With r2SCAN, we obtain for V₄SiAs₂ (space group I4/mcm, tetragonal) a N(E_F) of 0.60 per eV per atom.

Calculations on Zr2Cr4Si5 (space group Ibam) with r2SCAN yield a magnetic moment of 0.00 Bohr magnetons per atom.

With r2SCAN, we obtain for Fe₆Si (space group R3̄m, rhombohedral) a (ρλ)_max (worst transport axis) of 13.0 ×10⁻¹⁶ Ω m² and a spin polarization P of the electric current of 68 %.

Calculations on BaBiAlSe4 (space group P21/m) with r²SCAN + spin-orbit coupling yield a valence-band spin-splitting energy of 0.00 meV, a valence-band spin-splitting constant of 0.00 eV Å, a CB spin splitting of 0.00 meV and a coefficient α of the linear-in-k spin splitting in the conduction band of 0.00 eV Å.

Calculations on MnCaC (space group P4/nmm, tetragonal) with r²SCAN+rVV10 yield a single-crystal elastic constant C11 of 189 GPa, a single-crystal elastic constant C12 of 57.7 GPa, a single-crystal elastic constant C13 of 20.4 GPa, a single-crystal elastic constant C33 of 108 GPa, a single-crystal elastic constant C44 of 20.1 GPa and a single-crystal elastic constant C66 of 104 GPa.

With r2SCAN, we obtain for BiAl₂Au₈ (space group C2/m, monoclinic) an imaginary part of the dielectric constant due to interband transitions at 3 eV of 8.5 and an imaginary part of the dielectric constant due to interband transitions at 5 eV of 4.8.

Calculations on V₂Rb₃Cl₉ (space group P6₃/mmc, hexagonal) with r²SCAN+U+rVV10 yield an electric field gradient V_zz at V of 7.33 ×10²¹ V/m², a η of the EFG at V of 0.00, a V quadrupolar coupling constant C_Q (absolute value) of 9.22 MHz and a highest NQR transition frequency for V of 1.98 MHz.

Calculations on Co₂BaP₂ (space group P3₂21, trigonal) with r²SCAN + spin-orbit coupling yield a valence-band spin-splitting energy of 23 meV and a CB spin splitting of 23 meV.